{"formula": "SnGe7Se4Te4", "sg": "Pm", "xc": "rev-vdW-DF2", "remark": "doubtful: the gap is so narrow that the bands may be inverted", "orientationally averaged effective hole mass (harmonic average) [mₑ]": 0.314}
{"formula": "CoPt4Ge3", "sg": "I4/mmm", "xc": "BLYP", "remark": "doubtful: it includes the strain energy of another functional's geometry", "formation energy [eV/atom]": 0.1}
{"formula": "TiZnPb2", "sg": "P4/mmm", "xc": "DFT (r2SCAN)", "volume [Å³/atom]": 22}
{"formula": "Ba2TeSe", "sg": "P4/mmm", "xc": "DFT (PBEsol)", "me* [mₑ]": 0.25}
{"formula": "half-Heusler TiPtGe", "xc": "PBEsol+DMFT", "largest long-lived d-shell local moment in the paramagnetic state [Bohr magnetons]": 0.000, "max. d-shell μ_inst [Bohr magnetons]": 1.574}
{"formula": "Ca2MgAu2", "sg": "Immm", "xc": "DFT (PBEsol)", "density of states within about 0.2 eV of the Fermi energy [states/eV per atom]": 0.530, "Hill shear modulus [GPa]": 21.65, "E_VRH [GPa]": 57.43, "ν (Hill average)": 0.326, "vL (polycrystal) [km/s]": 3.473, "transverse elastic wave velocity in the polycrystal [km/s]": 1.764}
{"formula": "Cr2Pd3Pt5", "sg": "Pm", "case": "spins alternating (001) planes", "xc": "DFT (r2SCAN)", "magnetic moment [Bohr magnetons per atom]": 0.0}
{"formula": "Rb4HfSe4", "sg": "I-42m", "xc": "DFT (r2SCAN)", "volume [Å³/atom]": 50}
{"formula": "Sc2GeO4", "sg": "Fd-3m", "case": "at 16 GPa", "xc": "BEEF-vdW", "volume [Å³/atom]": 12}
{"formula": "AuCuFe2O4", "sg": "P-6m2", "case": "-2.4% biaxial strain in the (0001) plane", "xc": "LAK", "density of states within about 0.2 eV of the Fermi energy [states/eV per atom]": 0.162, "spin polarisation in the vicinity of the Fermi level [%]": -48.26, "max. atomic spin moment ms [Bohr magnetons]": 4.118}
{"formula": "CsRbK4Br6", "sg": "C2/m", "xc": "PET-OMat-S (machine-learned potential)", "formation energy [eV/atom]": -1.9}
{"formula": "Ta5W4Al", "sg": "P4/mmm", "xc": "DFT (PBEsol)", "lowest optical-branch frequency at the BZ center (negative for an imaginary mode) [cm⁻¹]": 47.99}
{"formula": "AgCrTe2", "sg": "Cm", "xc": "DFT (r2SCAN)", "remark": "not the ground state", "mass per unit volume [g/cm3]": 6.572, "⟨dNN⟩ [angstrom]": 2.732, "a [angstrom]": 7.010, "unit-cell parameter b [angstrom]": 4.081, "lattice constant c [angstrom]": 7.704, "conventional unit cell angle β [°]": 107.9}
{"formula": "Sc8Fe3RuPd4", "sg": "I4/mmm", "case": "-0.5% uniaxial strain along [001]", "xc": "DFT (PBEsol)", "volume [Å³/atom]": 16}
{"formula": "Sn2ZnBi2", "sg": "I4/mmm", "xc": "DFT (PBEsol)", "volume [Å³/atom]": 28}
{"formula": "IrZrTe4", "sg": "P2/m", "xc": "r2SCAN+rVV10", "density of states within about 0.2 eV of the Fermi energy [states/eV per atom]": 0.413, "Hill shear modulus [GPa]": 13.45, "E_VRH [GPa]": 35.02, "ν (Hill average)": 0.302, "vL (polycrystal) [km/s]": 2.466, "transverse elastic wave velocity in the polycrystal [km/s]": 1.313}